{"compound": "ordered Hf₀.₅Zr₀.₅O₂", "space_group": "#7", "system": "complex formed by hafnium-site tungsten and hafnium-site strontium, polar orthorhombic phase, Hf and Zr in alternate (001) planes, charge -2, spin 1, about C1 symmetry, nucleus: Hf with 7 O at 2.04 to 2.25 Å, 3.49 Å from the atom with the most spin", "method": "hybrid DFT (HSE06)", "remark": "hardly checked against measurements for such a metal; the isotropic part lacks core polarization", "smallest-magnitude principal value of the ¹⁷⁷Hf hyperfine tensor [MHz]": 6.29, "principal component of A(¹⁷⁷Hf) with the second-largest magnitude [MHz]": 6.59, "¹⁷⁷Hf HFC principal value A_ii (greatest in magnitude) [MHz]": 7.49}
{"compound": "HfO2", "space_group": "Pca21", "system": "Ti on Hf's site, charge -2, spin 1, about C1 symmetry, nucleus: Hf with 7 O at 2.06 to 2.22 Å, 3.45 Å from the atom with the most spin", "method": "hybrid DFT (HSE06)", "remark": "hardly checked against measurements for such a metal; the electron may be partly the host's own; the isotropic part lacks core polarization", "smallest-magnitude principal value of the ¹⁷⁷Hf hyperfine tensor [MHz]": 3.53, "principal component of A(¹⁷⁷Hf) with the second-largest magnitude [MHz]": 3.92, "¹⁷⁷Hf HFC principal value A_ii (greatest in magnitude) [MHz]": 3.97}